Computed values

LDA on r2SCAN+rVV10 geometries predicts that a freestanding (100)-oriented antipolar Pbca HfO2 thin film with a thickness of 4 cation layers (orientation given in the axes of a 10.0 × 5.2 × 5.0 Å cell, both faces clean) (remark: not checked against measurements; it may have no barrier to the lower form; only metastable) has a surface energy per unit area (mean of both faces) of 2.16 J/m², an energy difference E − E_m (m: bulk monoclinic P21/c phase) of 916.5 meV per cation and an abs. face-to-face vacuum-level offset of 0.00 eV.
RPBE + transition-state theory with r2SCAN vibrations gives the Rh self-interstitial (Rh_i) in Rh2Si (Pnma) (remark: the same calculation in r2SCAN missed its lab check on diffusion in compounds) a log10(D_defect,b / cm² s⁻¹) at 300 °C of -5.3.
B2GP-PLYP-D3(BJ)//ωB97X-D3(BJ) gives the gas-phase ion-pair formation e⁻ + Hf(SMe)4 → Hf(SMe)3⁺ (rearranged) + SMe⁻ + e⁻ (remark: not checked against measurements) a thermodynamic threshold (T = 0 K) of 8.52 eV.
r2SCAN-D4//PBE0-D3(BJ) gives the gas-phase reaction Ti(NEtMe)(OMe)3 → Ti(OMe)3 + NEtMe (remark: not checked against measurements) a BDE_298 of 292.5 kJ/mol.
PBEsol on r2SCAN geometries predicts that a single interstitial K atom in a-Si3N4 (E_F − E_VBM = E_g/2) (remark: not checked against measurements; a learned potential made the glass; the guest binds to a flaw of the glass in some cells) has a preferred charge state of 1 e.
DFT (r2SCAN) gives HfO2:(Lu,Nb) in the polar Pca2₁ phase, on 3.12% and 3.12% of cation sites respectively (fully relaxed, one Hf30LuNbO64 SQS, uniform switching through the tetragonal P4_2/nmc structure) (remark: not checked against measurements) an energy barrier for polarization reversal of 76.1 meV per formula unit, an energy of the polarization-reversed state with respect to the starting state, for a fixed dopant arrangement of -1.1 meV per formula unit and a spontaneous polarisation along c, taken as half the switched charge of 52.0 μC cm⁻².
optB88-vdW//rev-vdW-DF2 predicts that cyclo-C(CH2CH3)CH2CH2CH2CH_ads at the Ir(111) surface (remark: the same calculation in rev-vdW-DF2 missed its lab check) has an adsorption energy (negative values indicate binding) of -1.48 eV and a formation energy (reference species: CH4(g), H2(g)) of 4.40 eV.
LC-ωPBE-D3(BJ)/SMD//B3LYP-D4 gives the cleavage of the Ti–O bond by aqueous H2PO4⁻ in the Ti(OH)3-OTi(OH)3 cluster model of TiO2 (3 extra explicit H2O, [etchant] = 1 M, incoming ligand coordinates to the metal first) (remark: this method missed its lab check; the change with temperature is unreliable; the metal has fewer neighbors than in many solids, so may react far more easily than its film; the metal may hold too few waters; ωB97M-V's barriers on metals are below measured ones; forms with a further bridge, which can be much lower, were left out) a per-bond log10 TST rate (rate in s⁻¹) for 1 M etchant at T = 80 °C of 4.4 and a per-bond log10 TST rate (rate in s⁻¹) for 1 M etchant at T = 160 °C of 5.8.
ωB97M-V//ωB97X-D3(BJ) predicts that the gas-phase dissociative electron attachment e⁻ + Mo(MeCp) → Mo⁻ + MeCp (remark: not checked against measurements) has a thermodynamic threshold (T = 0 K) of 1.62 eV.
DFT (r2SCAN) gives Cr on Ta's site in B-Ta2O5 (C2/c) a net atomic charge of Cr from Bader analysis, defect charge state +1 of 2.29 e, a net atomic charge of Cr from Bader analysis, defect charge state 0 of 2.22 e, a net atomic charge of Cr from Bader analysis, defect charge state -1 of 2.10 e and a net atomic charge of Cr from Bader analysis, defect charge state -2 of 1.93 e.
rev-vdW-DF2 gives CCHCCCH(C)O* dissociation into CCHCC* and CCHO* on Ru(10-15) (remark: not checked against measurements) a ΔE_r (each adsorbed species calculated separately) of -1.11 eV.
r2SCAN-D4//PBE0-D3(BJ) gives the gas-phase reaction Al(tBu)3 + H2O → Al(tBu)2(OH) + isobutane (remark: not checked against measurements; the reactants first form a complex; the barrier from the reactants' complex may be much higher) an enthalpy of activation, ΔH‡, at T = 298 K for a single step, with separated reactants as the zero of enthalpy of -38.1 kJ/mol.